Comparing methods with experiment: density

Cs4(HSeO4)2(H3AsO4)(SeO4) (P21): calculated: r2SCAN 3.73 g/cm³ | lab: 3.782 g/cm³ (directly measured); 3.78 g/cm³ (calculated from unit cell, X-ray)
SrPdF4 (I4/mcm): calculated: PBEsol 5 g/cm³; r2SCAN+rVV10 5.03 g/cm³; r2SCAN 4.95 g/cm³ | lab: 5 g/cm³ (KBrF4 type, X-ray)
L12 Pt3In (Pm-3m): calculated: PBEsol 18.26 g/cm³; r2SCAN 17.97 g/cm³; LDA 18.54 g/cm³ | lab: 18.33 g/cm³ (yixunite)
benitoite-type BaTiSi3O9: calculated: r2SCAN+rVV10 3.69 g/cm³; PBE 3.544 g/cm³; r2SCAN 3.66 g/cm³ | lab: 3.64 g/cm³ (benitoite); 3.65 g/cm³ (benitoite, 298 K); 3.6 g/cm³ (298 K)
KFeAs2O7 (P-1): calculated: r2SCAN+rVV10 3.88 g/cm³; r2SCAN+U 3.77 g/cm³ | lab: 3.799 g/cm³ (single crystal, calculated from X-ray cell, X-ray diffraction)
Ti5Si3 (P63/mcm): calculated: PBEsol 4.469 g/cm³; LDA 4.571 g/cm³; PBE 4.34 g/cm³ | lab: 4.26 g/cm³ (hexagonal); 4.32 g/cm³ (pycnometry); 4.3 g/cm³
GeF2 (P212121): calculated: r2SCAN+rVV10 4.02 g/cm³; r2SCAN 3.75 g/cm³; HSE06 3.26 g/cm³ | lab: 3.64 g/cm³ (orthorhombic, 298 K)
SmSF (P4/nmm): calculated: PBE 6.37 g/cm³; PBEsol 6.597 g/cm³; r2SCAN 6.47 g/cm³ | lab: 6.49 g/cm³ (tetragonal PbFCl type, X-ray density)